DFT results

[MACE-MPA-0 (machine-learned potential)] Ru3Al2B2 [Cmmm], Ga substituting for Al, 1 in 10: substitution energy E_sub = 0.85 eV
[DFT-LDA] monoclinic Sc2In3GaN6 [Cm, monoclinic], As incorporated on the N sublattice (As_N) (site 6 of 6), 1 out of 24 (remark: doubtful: it includes the strain energy of another functional's geometry): substitution energy E_sub = 4.71 eV
[DFT (PBEsol)] Ga3Al3PAs5 [Pmm2], Si substituting for Ga (next to 3 As and 1 P), 1 in 6 (remark: doubtful): substitution energy E_sub = 1.33 eV
[HSE06 hybrid DFT] LaYPdCu [F-43m], Li substituting for Cu, 1 in 8: substitution energy E_sub = 0.40 eV
[r2SCAN+SOC] tetragonal Zr2Ti3VC6 [P4/mmm, tetragonal], Nb incorporated on the Ti sublattice (Nb_Ti) (site 2 of 2), 1 out of 12 (remark: doubtful: it includes the strain energy of another functional's geometry): substitution energy E_sub = 0.17 eV
[DFT (PBEsol)] cubic VAl12 [Im-3, cubic], Ga incorporated on the Al sublattice (Ga_Al), 1 out of 24: substitution energy E_sub = -0.03 eV
[MS1] tetragonal Hg2STe [I-42d, tetragonal], Se incorporated on the S sublattice (Se_S), 1 out of 8 (remark: doubtful: it includes the strain energy of another functional's geometry): substitution energy E_sub = -0.21 eV
[r2SCAN meta-GGA] scandium oxychloride, Br incorporated on the Cl sublattice (Br_Cl) in a sheet, 1 out of 8: substitution energy E_sub = 0.47 eV
[PET-OMat-S (machine-learned potential)] tetragonal V5Se4 [I4/m, tetragonal], Y incorporated on the vanadium sublattice (Y_V) (12-fold site), 1 out of 15: substitution energy E_sub = 1.17 eV
[PET-OMAD-S (machine-learned potential)] monoclinic Y4SiGeTe2 [P2/m, monoclinic], As incorporated on the Te sublattice (As_Te) (site 1 of 2), 1 out of 8: substitution energy E_sub = 0.63 eV
[DFT (PBEsol)] cubic Laves phase TiCo2, Pb incorporated on the Ti sublattice (Pb_Ti), 1 out of 8: substitution energy E_sub = 2.10 eV
[HSE06 hybrid DFT] rhombohedral BaSrPtGe [R3m, rhombohedral], Ga incorporated on the Ge sublattice (Ga_Ge), 1 out of 7: substitution energy E_sub = 0.22 eV